DFT results

We ran optB88-vdW//r2SCAN+rVV10 on the reaction F* + HfCl4 → Cl* + HfFCl3 on a-Al2O3 with 7.2 F/nm² (in-plane cell area 1.11 nm²) (remark: r2SCAN+rVV10 missed its lab check on barriers; a higher saddle may lie on the way; a lower path may exist; includes a rearrangement of the surface; one patch of a glass that a learned potential made; other bonds change too; the saddle may be that of another motion; the slab has a lower form) and found that its activation barrier from the adsorbed state is 0.70 eV. We ran LAK on r2SCAN geometries on a Ga atom (with a share of the trapped electrons; neighbours O at 1.88, 1.89 and 1.92 Å; nearest metal Ga at 2.59 Å; 1.58 Å from the defect) at an O vacancy (charge 0; the missing O was bonded to 2 Ga and 2 Zn; nearest metals Ga at 1.4 Å, Ga at 1.6 Å, Zn at 2.1 Å, Zn at 2.6 Å and Ga at 3.4 Å) in amorphous gallium zinc oxide with an atomic Ga:Zn ratio of 2:1 (remark: such values missed their lab check; a learned potential made the glass) and found that its ⁷¹Ga quadrupolar coupling constant C_Q is -21.3 MHz and its EFG asymmetry parameter η is 0.66. We ran PBEsol ΔSCF on r2SCAN geometries on S substituting for O adjacent to Ag substituting for Zn in B4 ZnO (charge -1, atom: S with 3 Zn at 2.22 to 2.23 Å and 1 Ag at 2.45 Å, part of the defect) (remark: such values missed their lab check, which had only other elements) and found that its S 2p core-level binding energy shift relative to substitutional S on the O site in charge state 0 is -0.64 eV. We ran harmonic transition-state theory on RPBE//rev-vdW-DF2 on HCHO* → CH2* + O* on Cu(111) and found that its log10 of the reverse reaction rate per site in s⁻¹ at unit coverages and 300 °C is 5.7 and its log10 of the reactive uptake coefficient per gas-surface collision at T = 300 °C is -19.7. We ran r2SCAN on r2SCAN+rVV10 geometries on one NO molecule in phosphosilicate glass with one P to eight Si (modelled as Si32P4O74) (at one cell's bottleneck, in a ring of 9 Si, 1 P and 10 O atoms, centred 1.48 Å from the nearest atom of the undisturbed glass, closest contact N to O 2.53 Å) (remark: not checked against measurements; the glass is a bond-switching model; the search can miss sites where the gas takes an electron or reacts) and found that its activation energy for permeation, from the gas phase to the top of the easiest path through the glass is 0.94 eV and its migration barrier from the lowest-energy site to the highest saddle point on the most favorable path through the glass is 1.10 eV. When Sr_Zr at the 180° domain wall on (010) in polar orthorhombic ZrO2 (space group Pca2_1) (same tetragonal distortion in both domains, no polar-layer offset, q = -2, defect at nonpolar parent coordinates (0, 0, 0), 54 Å² of DW per defect, DW motion without O leaving its cation tetrahedron) is calculated with HSE06 on r2SCAN+rVV10 geometries (remark: not checked against measurements; the periodic cell distorts the wall's potential step; the wall slides freely from some places; uncorrected for its images' field, which can attract the wall), the energy barrier for the DW to step through the point defect, easy direction of motion is 0.104 eV, the activation energy for the domain wall to step through the defect (harder direction) is 0.112 eV, the ΔE_barrier for the DW to pass the defect, overall, easier direction is 0.244 eV and the highest overall energy barrier for domain-wall motion past the defect in the harder direction is 0.255 eV. When the etch step (*O)SiF3 + FNO(g) → *ONO + SiF4(g) (FNO breaking the last Si-O back bond; once the site has reacted with 2 HF) on low-cristobalite SiO2(101) surface with 4.9 F per 100 Å² (A_cell = 1.63 nm²) is calculated with transition-state theory on HSE06-D3(BJ)//r2SCAN+rVV10 with a ωB97M-V cluster correction (remark: r2SCAN+rVV10 missed its lab check on barriers; a lower path may exist), the log base 10 of the number of barrier crossings per second per open site from the gas at 25 °C and 1 Torr is -6.3, the log base 10 of the number of barrier crossings per second per open site from the gas at 250 °C and 1 Torr is -3.5, the log base 10 of the number of barrier crossings per second per open site from the gas at 600 °C and 1 Torr is -1.8, the base-10 logarithm of the first-order rate constant in s⁻¹ for reaction of the adsorbed reactant at 25 °C is -1.8, the base-10 logarithm of the first-order rate constant in s⁻¹ for reaction of the adsorbed reactant at 250 °C is 3.6 and the base-10 logarithm of the first-order rate constant in s⁻¹ for reaction of the adsorbed reactant at 600 °C is 6.5. When the reaction WF4Cl2(g) + e⁻ → WF4Cl⁺(g) + Cl(g) + 2e⁻ is calculated with ωB97M-V//ωB97X-D3(BJ) (remark: not checked against measurements), the minimum energy thermochemically required for the reaction at 0 K is 11.75 eV. We ran r2SCAN+rVV10 on a T-phase (P4mm) KNbO3 (001) layer between two grounded Al (001) contacts (17 cation planes thick, ending in NbO2, fcc Al strained to fit the film, abrupt single-domain model) (remark: this method missed its lab check; sensitive to the k-mesh; carriers spilled into the film in r2SCAN+rVV10, so barriers and fields reflect a pinned band edge, not the interface; includes any change in the interface's bonding) and found that its electron barrier with polarization pointing away from the electrode minus that with it pointing toward the electrode is -0.02 eV, its electron barrier for polarization away from the electrode minus that for polarization toward it, with the difference scaled to a thick film is -0.02 eV and its effective screening length λ_eff is -0.002 Å. When C adsorbed on free-standing single-layer 2H-WS2 is calculated with dielectric-dependent range-separated hybrid r2SCAN (remark: the same atoms are lower as another defect; such values missed their lab check), the (0/1-) defect level above the top of the valence band is 2.61 eV, the (0/1-) defect level below the bottom of the conduction band is 0.32 eV and the vacuum-referenced (0/-1) charge transition level is -3.82 eV. When Cs5Cd2Tl11 in Amm2 (at the r2SCAN equilibrium geometry, lattice constants ordered a < c < b) is calculated with DFT-PBEsol, the areal ballistic conductance for transport normal to the (001) plane is 0.0358 ×10¹⁵ S/m², the areal ballistic conductance for transport normal to the (100) plane is 0.219 ×10¹⁵ S/m², the areal ballistic conductance for transport normal to the (010) plane is 0.0522 ×10¹⁵ S/m², the areal ballistic conductance for transport normal to the (110) plane is 0.210 ×10¹⁵ S/m², the areal ballistic conductance for transport normal to the (101) plane is 0.203 ×10¹⁵ S/m² and the areal ballistic conductance for transport normal to the (011) plane is 0.0422 ×10¹⁵ S/m². When a bilayer of MoSSe (S-Mo-Se from the bottom) in AbA CbC stacking (bottom-up stacking notation, uppercase anions) is calculated with HSE06 on r2SCAN+rVV10 geometries (remark: not checked against measurements), the vacuum-aligned VBM at Γ (upper-side vacuum) is -4.890 eV, the layer 1 character of the valence-band maximum (bottom layer = 1) is 84 %, the layer 2 character of the valence-band maximum (bottom layer = 1) is 16 %, the conduction band minimum at K relative to the top vacuum level is -3.635 eV, the fraction of the CBM state localized on layer 1 from the bottom is 0.00 % and the fraction of the CBM state localized on layer 2 from the bottom is 100 %. When Si_Hf at the 180° domain wall on (010) in polar orthorhombic Hf0.5Zr0.5O2 (space group Pca2_1) (with the tetragonal pattern kept and the polar layers in register, cations ordered in planes that alternate along c, at +1% biaxial strain across the polar axis, charge 0, defect at (0, 0, 0) of the non-polar parent's cell, one defect per 53 Å² of wall, wall moving with oxygen staying in its cation tetrahedron) is calculated with r2SCAN+rVV10 (remark: not checked against measurements), the intrinsic domain-wall motion barrier (no defect) for the same wall area is 0.187 eV. When HfCl4 adsorbed on a full inhibitor layer of pyridine (bound by pyridine → C5H4N* + H*; 3.8 per nm²) on bare C54-TiSi2(001) (1.57 nm² cell) is calculated with transition-state theory on rev-vdW-DF2//r2SCAN+rVV10 (remark: not checked against measurements; the slab has a lower form; with estimated vibrations), the log10 of the first-order rate constant for molecular desorption in s⁻¹ at 150 °C is 12.7. When (100) cleavage through a layer of substitutional Bi on Si sites in Si in Fd-3m (Bi areal density 1.69 nm⁻², i.e. 1 per 4 in-plane primitive cells, uncharged cell, interlayer spacing 1.36 Å at the cut) is calculated with r2SCAN+rVV10 on r2SCAN geometries (remark: not checked against measurements), the change in rigid work of separation per Bi atom relative to the pure crystal is -3.74 eV, the ideal cleavage strength (rigid separation, estimated at the opening where the r2SCAN stress peaks) is 29.4 GPa and the relative change in cohesive strength vs. the pure crystal (estimated at the r2SCAN peak-stress separation) is -13.2 %. We ran PBE0-D3(BJ)//ωB97X-D3(BJ) on the gas-phase dissociative electron attachment e⁻ + WF2Cl4 → WF2Cl3⁻ + Cl (remark: not checked against measurements) and found that its minimum energy thermochemically required for the reaction at 0 K is -0.51 eV.